According to r2SCAN+rVV10, H2 on free-standing graphene (adsorbed as the whole molecule, 0.77 per square nanometre) has a minimum nonbonded H(ads)···C(surf) distance of 2.99 angstrom and a largest change in d(H–H) from the free to the adsorbed molecule of 0.002 angstrom.